* clean Mo(110), Cr atom (bonded to 6 C) of intact adsorbed Cr(CO)6, coverage = 0.89/nm2: r2SCAN+rVV10 shortest Cr–C bond length 1.89 angstrom, longest Cr–C bond length 2.03 angstrom, z − z(top heavy atom of the adsorbate-free surface) 2.4 angstrom